Relaxed structures from a DFT study of interstitial Zn at the P core of the 30° Shockley partial in GaP (F-43m)

They can include metastable forms and reference structures, such as a clean host or a free molecule. Learned potentials proposed many of the starting structures, and made any amorphous part.

The defect in the dipole's cell (Ga288P288Zn, charge -2), relaxed in r2SCAN:
577
Lattice="20.6184 -18.908 0.9328 19.5518 18.908 -0.8187 0 0 15.4207" pbc="T T T"
P 12.014 9.045 -0.339
Ga 27.628 9.855 -0.272
P 16.533 5.897 -0.172
Ga 25.445 6.687 -0.193
P 18.743 9.039 -0.152
P 25.417 9.043 -0.196
Ga 14.259 9.825 -0.219
P 14.283 12.191 -0.193
P 21.076 2.748 -0.066
Ga 16.592 3.535 -0.109
Ga 23.29 3.539 -0.09
P 23.228 5.897 -0.142
Ga 18.764 6.678 -0.14
Ga 20.972 9.826 -0.145
P 20.979 12.186 -0.11
Ga 16.526 12.972 -0.12
Ga 23.206 12.978 -0.135
P 23.243 15.338 -0.061
Ga 14.538 0.39 0.044
Ga 21.193 0.39 0.041
P 16.583 15.332 -0.035
Ga 18.825 16.133 -0.006
P 12.332 -0.41 0.11
Ga 25.826 -2.744 0.233
Zn 9.157 -0.618 0.227
Ga 12.451 -2.777 0.256
P 28.168 -6.669 0.394
Ga 10.293 -5.958 0.431
P 10.26 -3.61 0.429
P 30.424 -3.446 0.392
Ga 30.407 -5.834 0.485
P 8.067 -6.711 0.58
Ga 5.916 -2.769 0.718
Ga 32.691 -2.698 0.831
P 6.044 -0.397 0.895
Ga 3.844 0.4 0.933
P 39.602 -0.406 1.077
Ga 37.413 0.401 1.128
P 32.862 -0.352 1.233
P 4.071 2.764 1.173
Ga 6.344 3.52 1.27
P 6.391 5.894 1.341
Ga 33.163 3.607 1.446
P 33.202 5.954 1.48
Ga 8.646 6.653 1.511
P 30.951 2.891 1.612
Ga 28.76 6.74 1.611
P 28.746 9.083 1.632
Ga 10.893 9.86 1.564
P 10.979 2.696 1.653
Ga 13.212 3.523 1.743
P 13.162 5.891 1.666
P 26.561 5.909 1.726
Ga 15.399 6.678 1.742
P 15.386 9.042 1.721
Ga 24.304 9.822 1.742
P 17.73 2.752 1.838
P 24.407 2.752 1.842
Ga 19.95 3.535 1.849
Ga 26.615 3.547 1.779
P 19.888 5.894 1.794
Ga 22.111 6.679 1.786
P 22.082 9.036 1.779
Ga 17.623 9.825 1.774
P 17.638 12.187 1.809
P 24.297 12.175 1.778
Ga 19.871 12.976 1.828
P 28.884 -0.388 1.884
Ga 24.534 0.393 1.94
P 19.92 15.336 1.908
Ga 22.153 16.14 1.893
P 15.671 -0.399 1.983
P 22.325 -0.4 1.975
Ga 17.87 0.393 1.963
P 18.003 -16.138 2.129
Ga 20.23 -15.342 2.103
P 20.235 -3.54 2.107
Ga 15.773 -2.757 2.111
Ga 22.457 -2.757 2.111
Ga 11.31 0.384 2.111
P 20.295 -12.979 2.173
Ga 15.865 -12.177 2.224
Ga 22.529 -12.195 2.191
P 15.87 -9.822 2.244
P 22.551 -9.831 2.211
Ga 18.09 -9.04 2.205
P 18.069 -6.682 2.185
P 24.779 -6.689 2.228
Ga 13.615 -5.914 2.239
Ga 20.291 -5.899 2.174
P 13.572 -3.558 2.18
P 26.972 -3.534 2.202
Ga 29.203 -2.706 2.242
Ga 30.935 0.633 2.244
Ga 11.424 -9.072 2.34
Ga 24.789 -9.054 2.262
P 11.412 -6.731 2.34
Ga 27.014 -5.896 2.295
P 29.281 -9.867 2.398
P 31.531 -6.665 2.447
P 9.206 -0.591 2.435
Ga 6.961 -5.946 2.538
Ga 9.201 -2.924 2.462
P 6.966 -3.604 2.619
Ga 33.783 -5.909 2.657
P 33.834 -3.546 2.741
Ga 36.1 -2.776 2.834
P 2.724 -0.399 2.846
Ga 0.53 0.404 2.908
Ga 7.138 0.379 2.932
P 36.323 -0.417 3.039
Ga 34.135 0.364 3.134
P 7.487 2.723 3.209
P 34.245 2.753 3.33
Ga 32.096 6.738 3.422
Ga 9.782 3.44 3.522
P 9.773 5.838 3.471
P 29.858 6.028 3.541
P 12.015 9.047 3.517
Ga 29.885 3.706 3.55
Ga 12.01 6.664 3.569
Ga 14.257 9.83 3.637
Ga 27.634 9.842 3.583
P 14.373 2.744 3.705
P 27.727 2.764 3.699
Ga 16.595 3.538 3.748
P 16.536 5.899 3.684
P 23.23 5.895 3.712
Ga 18.765 6.679 3.716
Ga 25.447 6.689 3.66
P 18.744 9.039 3.703
P 25.418 9.043 3.659
Ga 20.972 9.826 3.711
P 14.278 12.199 3.664
P 20.978 12.184 3.745
Ga 16.522 12.975 3.739
Ga 23.203 12.979 3.723
Ga 27.8 0.38 3.828
P 21.075 2.748 3.788
Ga 23.288 3.536 3.764
P 16.576 15.337 3.829
P 23.24 15.335 3.796
P 18.994 -0.395 3.905
P 25.607 -0.401 3.905
Ga 14.589 0.388 3.916
Ga 21.201 0.39 3.89
Ga 18.819 16.136 3.851
P 21.333 -16.136 4.021
Ga 23.581 -15.348 4.044
P 16.895 -3.54 4.046
Ga 19.107 -2.753 4.021
P 12.426 -0.423 4.016
Ga 16.901 -15.346 4.073
P 16.962 -12.981 4.136
P 23.644 -12.982 4.117
Ga 19.185 -12.193 4.108
P 19.201 -9.83 4.13
Ga 21.429 -9.047 4.134
P 21.413 -6.686 4.11
Ga 16.948 -5.897 4.11
Ga 23.644 -5.906 4.138
P 23.589 -3.547 4.062
Ga 12.467 -2.787 4.118
Ga 25.817 -2.752 4.095
Ga 25.896 -12.218 4.198
P 25.919 -9.842 4.202
Ga 14.756 -9.039 4.179
P 14.734 -6.686 4.164
P 28.17 -6.668 4.248
P 30.436 -3.443 4.242
P 12.541 -9.828 4.258
Ga 28.162 -9.051 4.301
Ga 10.316 -5.996 4.301
Ga 30.411 -5.833 4.338
P 10.316 -3.68 4.341
P 8.078 -6.724 4.438
Ga 5.909 -2.752 4.587
Ga 32.725 -2.731 4.674
Ga 31.001 0.63 4.724
P 6.005 -0.402 4.818
Ga 3.837 0.396 4.795
P 39.58 -0.402 4.938
Ga 37.38 0.4 5.006
P 4.074 2.762 5.032
P 33.046 -0.41 5.079
Ga 6.357 3.5 5.141
P 6.395 5.882 5.203
Ga 33.183 3.612 5.276
P 33.209 5.958 5.327
P 30.985 2.875 5.428
Ga 8.645 6.654 5.366
Ga 10.892 9.861 5.419
P 10.978 2.675 5.504
P 13.161 5.886 5.519
Ga 28.756 6.747 5.495
P 28.746 9.086 5.501
P 9.085 -0.58 5.649
Ga 13.197 3.513 5.596
Ga 26.606 3.551 5.615
P 19.89 5.895 5.65
P 26.557 5.911 5.582
Ga 15.396 6.675 5.596
Ga 22.112 6.679 5.64
P 15.386 9.041 5.574
P 22.084 9.036 5.633
Ga 17.622 9.822 5.628
Ga 24.305 9.825 5.598
P 24.301 12.177 5.632
P 29.06 -0.338 5.731
P 17.734 2.752 5.695
P 24.4 2.752 5.697
Ga 19.952 3.536 5.706
P 17.638 12.183 5.661
Ga 19.87 12.974 5.681
Ga 22.149 16.14 5.744
P 22.305 -0.402 5.839
Ga 17.887 0.395 5.829
Ga 24.504 0.393 5.816
P 19.918 15.333 5.76
P 15.695 -0.399 5.857
Ga 11.173 0.313 5.891
P 17.995 -16.139 5.986
Ga 20.225 -15.343 5.959
P 20.294 -12.979 6.028
Ga 22.529 -12.194 6.045
P 18.068 -6.681 6.04
Ga 20.289 -5.899 6.029
P 13.584 -3.559 6.047
P 20.232 -3.541 5.962
Ga 15.781 -2.758 5.973
Ga 22.452 -2.758 5.968
Ga 15.869 -12.174 6.076
P 15.871 -9.82 6.098
P 22.552 -9.829 6.065
Ga 24.792 -9.05 6.115
Ga 18.09 -9.038 6.06
P 24.786 -6.682 6.081
Ga 13.619 -5.912 6.101
Ga 27.024 -5.884 6.148
P 26.994 -3.516 6.054
Ga 29.231 -2.674 6.091
Ga 11.429 -9.081 6.21
P 11.423 -6.747 6.214
Ga 9.185 -2.789 6.249
P 29.28 -9.867 6.254
P 31.528 -6.664 6.304
Ga 6.965 -5.933 6.387
Ga 33.779 -5.907 6.521
P 6.979 -3.599 6.469
P 33.821 -3.543 6.618
Ga 36.083 -2.763 6.698
P 2.708 -0.4 6.697
Ga 7.314 0.314 6.819
Ga 0.529 0.406 6.758
P 36.254 -0.398 6.925
Ga 34.049 0.425 7.049
P 7.504 2.699 7.078
P 34.231 2.791 7.195
P 9.777 5.842 7.323
Ga 32.096 6.714 7.279
Ga 9.78 3.443 7.358
Ga 29.891 3.597 7.386
P 29.875 5.952 7.388
Ga 12.011 6.666 7.42
P 12.017 9.048 7.371
Ga 27.63 9.857 7.438
P 27.707 2.777 7.545
P 16.534 5.897 7.538
Ga 25.445 6.687 7.517
P 25.419 9.043 7.514
Ga 14.259 9.827 7.491
P 14.283 12.193 7.517
Ga 27.875 0.424 7.622
P 14.366 2.743 7.555
P 21.077 2.749 7.645
Ga 16.588 3.535 7.601
Ga 23.29 3.539 7.621
P 23.228 5.897 7.569
Ga 18.763 6.678 7.57
P 18.742 9.039 7.559
Ga 20.971 9.825 7.565
P 20.976 12.184 7.6
Ga 16.524 12.972 7.59
Ga 23.202 12.98 7.573
P 23.235 15.336 7.649
P 25.662 -0.39 7.732
P 16.58 15.332 7.674
Ga 18.82 16.134 7.701
P 12.358 -0.416 7.823
P 18.997 -0.397 7.772
Ga 14.536 0.384 7.752
Ga 21.197 0.39 7.756
P 21.332 -16.135 7.874
Ga 16.899 -15.34 7.932
Ga 23.58 -15.345 7.892
P 16.9 -3.545 7.906
P 23.596 -3.54 7.914
Ga 19.109 -2.755 7.88
Ga 25.825 -2.744 7.943
P 16.96 -12.976 7.993
P 23.644 -12.979 7.971
Ga 19.185 -12.19 7.963
Ga 25.895 -12.214 8.047
P 19.202 -9.828 7.985
Ga 14.755 -9.047 8.037
Ga 21.43 -9.044 7.988
P 14.736 -6.694 8.022
P 21.416 -6.683 7.964
Ga 16.949 -5.901 7.969
Ga 23.647 -5.902 7.991
Ga 12.446 -2.77 7.965
P 12.543 -9.849 8.119
P 25.918 -9.839 8.055
P 28.168 -6.668 8.104
Ga 10.302 -5.951 8.138
P 10.28 -3.626 8.143
P 30.424 -3.445 8.102
Ga 28.16 -9.049 8.155
Ga 30.407 -5.833 8.195
P 8.075 -6.713 8.29
Ga 5.907 -2.759 8.428
Ga 32.692 -2.698 8.541
P 5.992 -0.403 8.636
Ga 3.826 0.403 8.633
P 39.591 -0.405 8.782
Ga 37.406 0.402 8.837
P 32.864 -0.352 8.944
P 4.071 2.766 8.882
Ga 6.355 3.512 8.973
P 6.392 5.892 9.052
Ga 33.164 3.606 9.158
P 33.203 5.953 9.194
Ga 8.645 6.658 9.213
P 10.977 2.688 9.35
P 30.951 2.891 9.323
Ga 28.761 6.739 9.322
P 28.747 9.081 9.341
Ga 10.893 9.862 9.273
Ga 13.197 3.518 9.446
P 13.161 5.889 9.373
P 26.561 5.908 9.436
P 15.386 9.042 9.431
P 9.065 -0.551 9.525
P 17.729 2.751 9.548
Ga 26.615 3.547 9.49
P 19.888 5.894 9.505
Ga 15.396 6.677 9.451
Ga 22.11 6.679 9.496
P 22.082 9.036 9.488
Ga 17.621 9.824 9.483
Ga 24.304 9.824 9.45
P 17.635 12.186 9.519
P 24.299 12.176 9.484
Ga 19.868 12.975 9.536
P 28.885 -0.388 9.595
P 24.407 2.752 9.553
Ga 19.948 3.535 9.56
P 19.911 15.335 9.617
Ga 22.14 16.14 9.592
P 15.67 -0.399 9.694
P 22.327 -0.4 9.69
Ga 11.161 0.33 9.715
Ga 17.867 0.393 9.679
Ga 24.536 0.393 9.652
P 18 -16.138 9.838
Ga 20.226 -15.34 9.81
P 20.237 -3.541 9.82
Ga 15.773 -2.756 9.823
Ga 22.458 -2.757 9.823
P 20.294 -12.978 9.882
Ga 15.865 -12.178 9.936
Ga 22.528 -12.193 9.897
P 22.55 -9.829 9.92
Ga 18.09 -9.04 9.917
P 18.07 -6.682 9.898
P 24.779 -6.687 9.936
Ga 20.292 -5.899 9.885
P 13.576 -3.559 9.889
P 26.972 -3.533 9.912
P 15.87 -9.823 9.957
Ga 24.788 -9.051 9.967
P 11.414 -6.733 10.049
Ga 13.616 -5.911 9.951
Ga 27.015 -5.896 10.005
Ga 29.203 -2.706 9.953
Ga 30.937 0.633 9.955
P 29.28 -9.863 10.108
Ga 11.425 -9.072 10.054
Ga 9.169 -2.776 10.063
P 31.531 -6.663 10.158
Ga 6.964 -5.937 10.237
P 6.975 -3.602 10.315
Ga 33.783 -5.908 10.367
P 33.834 -3.545 10.452
Ga 36.1 -2.775 10.545
P 2.692 -0.396 10.542
Ga 0.508 0.406 10.617
Ga 7.236 0.353 10.578
P 36.324 -0.417 10.752
Ga 34.136 0.363 10.847
P 7.486 2.716 10.919
P 34.246 2.752 11.042
Ga 32.096 6.739 11.136
Ga 9.769 3.449 11.193
P 9.774 5.844 11.176
P 12.016 9.049 11.227
Ga 29.886 3.706 11.261
P 29.859 6.028 11.252
Ga 12.011 6.667 11.272
Ga 14.258 9.831 11.347
Ga 27.634 9.84 11.29
P 14.366 2.744 11.408
P 27.728 2.764 11.41
P 16.533 5.896 11.393
P 23.23 5.895 11.422
Ga 18.763 6.677 11.425
Ga 25.447 6.689 11.37
P 18.742 9.037 11.413
P 25.418 9.043 11.367
Ga 20.97 9.823 11.419
P 14.278 12.2 11.375
Ga 16.522 12.976 11.45
Ga 23.199 12.973 11.424
Ga 27.802 0.38 11.539
P 21.074 2.748 11.498
Ga 16.59 3.535 11.456
Ga 23.287 3.536 11.474
P 20.974 12.183 11.454
P 16.575 15.337 11.541
P 23.225 15.331 11.499
P 12.362 -0.426 11.644
P 18.99 -0.396 11.62
P 25.609 -0.401 11.616
Ga 14.542 0.387 11.602
Ga 21.199 0.39 11.603
Ga 18.818 16.137 11.562
P 21.326 -16.134 11.729
Ga 23.573 -15.341 11.738
Ga 19.106 -2.754 11.734
Ga 16.9 -15.346 11.783
P 16.963 -12.982 11.847
P 23.641 -12.977 11.825
Ga 19.186 -12.193 11.818
P 19.203 -9.831 11.841
Ga 21.43 -9.047 11.844
P 21.415 -6.687 11.821
Ga 16.948 -5.897 11.823
Ga 23.645 -5.906 11.849
P 16.895 -3.54 11.759
P 23.591 -3.547 11.773
Ga 12.46 -2.779 11.815
Ga 25.818 -2.752 11.806
Ga 25.89 -12.205 11.894
P 25.917 -9.833 11.909
Ga 14.756 -9.038 11.892
P 14.734 -6.685 11.876
P 12.541 -9.825 11.973
Ga 28.162 -9.048 12.01
P 28.171 -6.667 11.958
Ga 10.3 -5.969 11.984
Ga 30.411 -5.832 12.048
P 10.286 -3.637 11.95
P 30.437 -3.443 11.953
P 8.073 -6.725 12.14
Ga 5.893 -2.783 12.264
Ga 32.726 -2.731 12.385
P 5.953 -0.409 12.413
Ga 31.002 0.63 12.436
Ga 3.792 0.415 12.475
P 39.58 -0.402 12.656
Ga 37.38 0.399 12.722
P 4.064 2.772 12.733
P 33.047 -0.41 12.791
Ga 6.339 3.542 12.807
P 6.387 5.909 12.903
Ga 33.184 3.612 12.988
P 33.21 5.958 13.038
P 30.986 2.875 13.139
Ga 8.645 6.657 13.069
Ga 10.893 9.861 13.129
P 10.975 2.702 13.196
P 13.16 5.891 13.228
Ga 28.756 6.748 13.205
P 28.744 9.089 13.211
Ga 13.207 3.523 13.3
Ga 26.607 3.552 13.325
P 26.557 5.913 13.292
Ga 15.398 6.677 13.305
P 15.386 9.041 13.284
P 22.081 9.035 13.343
Ga 17.623 9.822 13.338
Ga 24.303 9.82 13.306
P 24.293 12.173 13.339
P 9.075 -0.567 13.419
P 29.061 -0.337 13.442
P 17.729 2.751 13.403
P 24.401 2.752 13.408
Ga 19.95 3.534 13.416
P 19.888 5.893 13.36
Ga 22.111 6.677 13.35
P 17.64 12.183 13.372
Ga 19.872 12.974 13.392
P 22.306 -0.403 13.55
Ga 11.233 0.366 13.531
Ga 17.866 0.393 13.534
Ga 24.505 0.393 13.527
P 19.921 15.335 13.472
Ga 22.152 16.139 13.453
P 15.662 -0.398 13.552
P 17.995 -16.139 13.698
Ga 20.225 -15.342 13.669
P 20.294 -12.979 13.74
Ga 20.29 -5.9 13.74
P 13.569 -3.554 13.749
P 20.233 -3.542 13.673
Ga 15.772 -2.756 13.68
Ga 22.453 -2.759 13.679
Ga 15.87 -12.175 13.787
Ga 22.529 -12.193 13.754
P 15.872 -9.821 13.809
P 22.553 -9.829 13.776
Ga 18.091 -9.039 13.771
Ga 24.791 -9.048 13.825
P 18.069 -6.682 13.751
P 24.787 -6.681 13.792
Ga 13.614 -5.91 13.809
P 26.995 -3.516 13.765
Ga 29.232 -2.674 13.802
Ga 11.422 -9.063 13.915
P 11.408 -6.719 13.911
Ga 27.025 -5.884 13.859
Ga 9.167 -2.901 13.87
P 29.28 -9.865 13.964
P 31.529 -6.664 14.015
Ga 6.958 -5.955 14.088
Ga 33.78 -5.907 14.232
P 6.955 -3.611 14.16
P 33.822 -3.543 14.329
Ga 7.043 0.43 14.322
Ga 36.084 -2.763 14.41
P 2.727 -0.399 14.41
Ga 0.538 0.404 14.474
P 36.256 -0.399 14.64
Ga 34.05 0.425 14.762
P 7.471 2.736 14.754
P 34.232 2.79 14.906
P 9.771 5.835 15.035
Ga 32.095 6.719 14.986
Ga 9.78 3.439 15.06
Ga 29.891 3.598 15.096
P 29.875 5.954 15.098
Ga 12.011 6.662 15.131
Ga 27.875 0.425 15.332
P 14.364 2.746 15.265
P 27.707 2.778 15.255
P 25.663 -0.39 15.442
P 18.989 -0.398 15.474
P 21.333 -16.135 15.585
Ga 16.901 -15.34 15.644
Ga 23.577 -15.343 15.601
P 16.894 -3.543 15.612
P 23.597 -3.541 15.625
Ga 19.106 -2.755 15.588
P 16.962 -12.977 15.704
P 23.643 -12.979 15.683
Ga 19.186 -12.191 15.675
P 19.203 -9.829 15.696
Ga 14.754 -9.046 15.745
Ga 21.432 -9.045 15.7
P 14.733 -6.692 15.729
P 21.417 -6.684 15.676
Ga 16.947 -5.901 15.676
Ga 23.648 -5.903 15.703
Ga 25.891 -12.208 15.758
P 12.54 -9.841 15.822
P 25.917 -9.836 15.767
Ga 28.161 -9.05 15.866
